Computed values

[PBEsol] tantalum vanadium sulfide (TaVS5) (P-1): near-Fermi-level density of states (DOS, window half-width ≈ 0.4 eV) = 0.509 states/eV per atom
[r²SCAN] Cu2In2SO3 (Cm): atomic volume = 14.7 A^3/atom
[LDA] cesium potassium chloride (Cs2KCl3) (P-3m1) (remark: doubtful): harmonic mean of the directional hole effective masses = 1.465 mₑ
[PBEsol] lutetium aluminum silicide (LuAl2Si2) (P-3m1), biaxially strained by -0.8% in the (0001) plane: lowest zone-center optical phonon frequency (negative if imaginary) = 159.3 cm⁻¹
[PET-OMAD-S+D3(BJ) (machine-learned potential)] ordered InAs0.8Sb0.2 (I-4m2): K0 = 57 GPa
[PET-MAD-S 1.6 (machine-learned potential)] stannite CuZn2InS4, +2.4% axial strain along [110] at fixed cross-section: lowest zone-center optical phonon frequency (negative if imaginary) = 78.96 cm⁻¹
[HSE06] InAl3P2Sb2 (R3m), +1.5% biaxial strain in the (0001) plane: theoretical energy gap = 1.11 eV
[HSE06] scandium tin nitride (Sc2SnN) (Immm): lowest zone-center optical phonon frequency (negative if imaginary) = -50.65 cm⁻¹
[SOGGA11] SrTa2Si2C (P4/mmm): formation enthalpy = -0.52 eV atom⁻¹
[HSE06] Ti3Mo3PtAl (R3): theoretical energy gap = 0.00 eV
[PBEsol] hafnium tantalum nitride (Hf3TaN4) (P-6m2): near-Fermi-level density of states (DOS, window half-width ≈ 0.2 eV) = 0.332 states/eV per atom
[HSE06] calcium lead selenide (CaPb3Se4) (Cmmm): lowest zone-center optical phonon frequency (negative if imaginary) = 37.85 cm⁻¹
[r²SCAN] yttrium titanium boride (YTiB4) (P6/mmm): electron-phonon resistivity at 300 K = 8.2 μΩ cm
[vdW-DF3-opt2] Pd-Ag-Zn compound Pd2AgZn6 (P-62m): formation enthalpy = -0.23 eV atom⁻¹
[PET-OMat-S (machine-learned potential)] alpha-Co (P63/mmc), +2% uniaxial strain parallel to [1-100]: lowest zone-center optical phonon frequency (negative if imaginary) = 149.7 cm⁻¹
[AM05] Zr3TaC (Pm-3m): atomic volume = 18.3 A^3/atom
[HSE06] ZrCuSiP (P4/nmm): theoretical energy gap = 0.00 eV
[r²SCAN] Ba-Ir-Cu compound Ba2IrCu (R3m), P = 0.5 GPa: atomic volume = 34.5 A^3/atom
[LDA (VWN)] potassium silver selenide (KAg3Se2) (P-3m1): harmonic mean of the directional hole effective masses = 0.519 mₑ
[PBEsol] YRh2Sn (I4/mmm), +1.5% shear strain between [110] and [001] (remark: without LO-TO splitting): highest Γ-point phonon frequency = 213 cm⁻¹
[MS-B86bl] ordered Zr0.5Ti0.5Ni2Si2 (Cmmm): theoretical energy gap = 0.00 eV
[PET-OMat-S (machine-learned potential)] NbWMo3 (Cmcm): polycrystalline transverse sound velocity = 3.044 km/s, elastic Debye temperature θD = 399.8 K
[RS-DDH+SOC] radium gallium hydride (RaGa2H6) (R3m): theoretical energy gap = 4.23 eV
[PBEsol+SOC] Ti-Ag compound Ti3Ag5 (Amm2): near-Fermi-level density of states (DOS, window half-width ≈ 0.4 eV) = 0.978 states/eV per atom, largest atomic spin magnetic moment = 0.982 μB, maximum absolute site-resolved orbital moment m_orb = 0.005 μB
[r²SCAN] zinc-blende InP (F-43m): orientation-averaged phonon thermal conductivity at 300 K = 80.75 W/m-K, isotopically pure lattice thermal conductivity κ_pure at 300 K, averaged over x, y and z = 81.64 W/m-K [observed: thermal conductivity = 0.67 W/(cm K) (zincblende, 300 K, n-type, 7e15 to 2e17 cm-3, macrocrystalline)]
[r2SCAN0] Cs2TeO4 (I4/mmm): theoretical minimum vertical band gap = 4.463 eV
[r²SCAN] CuAgIn2Se2Te2 (P1), [010], [100] shear strain component = +0.75%: energy relative to the unstrained structure = 0.127 meV/atom, τ_shear = 0.187 GPa
[PBEsol] alpha-GeTe (R3m), biaxially strained by -0.8% in the (10-10) plane: energy relative to the unstrained structure = 0.993 meV/atom, average in-plane normal stress (+ tensile, − compressive) = -0.704 GPa
[MS-B86bl] ordered Nb0.2Ta0.8 (I4/mmm): atomic volume = 17.8 A^3/atom
[r²SCAN] CsLuTeSe (R3m): static relative permittivity = 11.8
[PBEsol] CuAl2Se3I (Cm), P = 2 GPa (remark: doubtful): orientationally averaged electronic relative permittivity εr,∞ = 7.022, n_avg (long-wavelength limit, mean over directions) = 2.650
[PET-OMAD-S (machine-learned potential)] PtAg5 (P4/mmm): atomic volume = 16.3 A^3/atom